Computed values

| Compound | Space group | Case | Theory | Remark | Result | lab value |
|---|---|---|---|---|---|---|
| HfTi2IrAu2Al3 | Amm2 | 197Au Mössbauer spectrum | r²SCAN | - | quadrupole splitting ΔEQ of Au -1.09 mm/s; electric field gradient (EFG) Vzz at gold nuclei -9.26 ×10²¹ V/m²; η of the EFG at Au 0.84 | - |
| Cu₂CdSnTe₃S | Cm | - | r2SCAN+rVV10 | - | rms atomic displacement of copper per Cartesian direction at 0 K 0.054 Å; rms atomic displacement of cadmium per Cartesian direction at 0 K 0.047 Å; rms atomic displacement of tin per Cartesian direction at 0 K 0.040 Å; rms atomic displacement of tellurium per Cartesian direction at 0 K 0.040 Å; rms atomic displacement of sulfur per Cartesian direction at 0 K 0.053 Å | - |
| Sr2PdAuIn4 | Amm2 | - | r²SCAN | - | magnitude of the Au quadrupole coupling constant 132 MHz; max. NQR freq. (Au) 75.9 MHz | - |
| Sc₄C₃ | I4̄3d | interstitial C (Cᵢ) | HSE06 | - | (−/2−) double acceptor level above the valence band 0.18 eV; (−/2−) double acceptor level below the conduction band 0.83 eV | - |
| Ag₃SbS₄ | Pmn2₁ | - | HSE06 + spin-orbit coupling | - | intrinsic electrical conductivity in the a direction divided by the relaxation time at 600 K 3.9e-05 ×10¹⁸ per Ω m s; ratio of b-axis electrical conductivity to relaxation time at 600 K without doping 3.4e-05 ×10¹⁸ per Ω m s; c-axis electrical conductivity per relaxation time σ/τ of the undoped material at 600 K 3.6e-05 ×10¹⁸ per Ω m s | - |
| C15 MgCu₂ | - | - | LAK | - | longitudinal wave velocity vl 4.96 km s⁻¹; speed of sound (shear) 2.57 km s⁻¹; Debye temperature 349 K | Debye temperature = 332 K (C15) |
| BaZrN₂ | P4/nmm | - | r2SCAN + spin-orbit coupling | - | intrinsic Saa(600 K) -506 uV/K; Seebeck coefficient Sc of the undoped material at 600 K 1418 uV/K | - |
| NbFeNi₂ | P4/mmm | - | r2SCAN + spin-orbit coupling | - | anisotropy constant K 0.12 MJ/m³; MCA energy 0.037 meV per magnetic atom; magnetic anisotropy field HK 1.4 T | - |
| Sc6FeCo | I4/mmm | - | r2SCAN + spin-orbit coupling | - | Fe orbital magnetic moment (spin quantization axis along c) 0.028 μB; local orbital moment on Fe for spin quantisation along the a axis 0.029 μB | - |
| LaPt₄Sn | F4̄3m | - | r²SCAN | - | electric field gradient (EFG) Vzz at platinum nuclei -27.2 ×10²¹ V/m²; η of the EFG at Pt 0.00 | - |
| NaCdIrCl₆ | P3̄1c | - | r2SCAN+rVV10 | - | electric field gradient (EFG) Vzz at iridium nuclei -0.16 ×10²¹ V/m²; η of the EFG at Ir 0.00; magnitude of the Ir quadrupole coupling constant 3.15 MHz; max. NQR freq. (Ir) 1.57 MHz | - |
| Cs3AuO | P63/mmc | 197Au Mössbauer spectrum | r2SCAN+rVV10 | - | quadrupole splitting ΔEQ of Au -0.29 mm/s; electric field gradient (EFG) Vzz at gold nuclei -2.75 ×10²¹ V/m²; η of the EFG at Au 0.00 | - |
| Ti₂Ni | I4/mcm | - | r²SCAN | The state that began with all its spins parallel has lost its moments, and lies 22 meV per spin above this order in r2SCAN, which is far less than parallel spins do in the model. So its spins don't follow the model, and none of these values can be relied on | antiferromagnetic ordering temperature 419 K; θCW -20 K; max. magnon speed 68 km s⁻¹ | - |
| Hf₂N₂S | Immm | O dopant on a N site (O_{N}), in the growth that favours it most | r2SCAN with HSE06 band edges | further charges may be stable | formation energy E_f of the defect with charge +1 for a Fermi level at the top of the valence band -1.88 eV; formation energy E_f of the defect with charge 0 for a Fermi level at the top of the valence band 1.31 eV | - |
| Hf₅Ni₂Pt | Ibam | - | r²SCAN | - | electric field gradient (EFG) Vzz at platinum nuclei 19.2 ×10²¹ V/m²; η of the EFG at Pt 0.82 | - |
| Sr₂NbWN₅ | Cmc2₁ | - | r²SCAN | - | polaron mass for holes 3.2 m_e | - |